Calculated properties

Q: What does DFT (r2SCAN) give for In₂NZr₄ [I4₁/amd, #141]?
A: The L* is 78, the a* is -1, the CIE b* is 3 and the CIE 1976 a,b chroma is 3.

Q: What does DFT (r2SCAN) give for AlMgSc₂ [P4/mmm, #123]?
A: The L* is 82, the a* is -2, the CIE b* is 2 and the CIE 1976 a,b chroma is 3.